H2P2ZrO6 (P-3), sheet, thickness 1 layer; rVV10; cleavage energy E_cl: 0.31 J/m^2
ZrTeS4 (P2/m), sheet, 1 layer; LDA; cleavage energy E_cl: 0.26 J/m^2
InGaS2 (P63mc), sheet, 2 layers; r2SCAN+D4; cleavage energy E_cl: 0.24 J/m^2
Sn4GeSSe9 (Cm), sheet, 2 layers; r2SCAN+D3(BJ); cleavage energy E_cl: 0.33 J/m^2
NiC4N2H8O4 (C2/m), sheet, 1 layer; rVV10; cleavage energy E_cl: 0.55 J/m^2
LaHBr2 (P63/mmc), sheet, 2 monolayers; vdW-DF2; cleavage energy E_cl: 0.25 J/m^2
Zr3Hf2Se4Te6 (Cm), sheet, thickness 1 layer; r2SCAN+D3(BJ); cleavage energy E_cl: 0.33 J/m^2
GaSF (Pnnm), sheet, thickness 1 layer; r2SCAN+D3(BJ); cleavage energy E_cl: 0.40 J/m^2
indium sulfide (Cm), sheet, thickness 1 layer; r2SCAN+D3(BJ); cleavage energy E_cl: 0.29 J/m^2
ZnSnSSe (P3m1), sheet, 2 monolayers; r2SCAN+rVV10; cleavage energy E_cl: 0.33 J/m^2
Pt4SSe4Te3 (Pm), sheet, 2 monolayers; r2SCAN+D3(BJ); cleavage energy E_cl: 0.56 J/m^2
ScSb5Se6Te3 (Cm), sheet, 2 monolayers; rVV10; cleavage energy E_cl: 0.48 J/m^2
beta-arsenic telluride (R-3m), sheet, 3 monolayers; LDA; cleavage energy E_cl: 0.35 J/m^2
Hf3Zr2Se10 (C2/m), sheet, 1 layer; r2SCAN+D3(BJ); cleavage energy E_cl: 0.35 J/m^2
Pt2Hf2S3Se5 (Cm), sheet, 2 monolayers; HSE06+D3; cleavage energy E_cl: 0.30 J/m^2
ordered In0.5Al0.5Cl3 (C2), sheet, thickness 1 layer; MACE-MPA-0+D3(BJ) (machine-learned potential); cleavage energy E_cl: 0.20 J/m^2